{"formula": "zinc-blende indium monophosphide", "case": "complex formed by a H interstitial and a H interstitial", "xc": "r2SCAN", "ε(0/2+) − E_v [eV]": -0.09}
{"formula": "Sn2Ba3", "sg": "P43212", "case": "missing Sn atom, in the growth that favours it most", "xc": "r2SCAN with HSE06 band edges", "formation energy (E_F = E_g/2) [eV]": 1.38}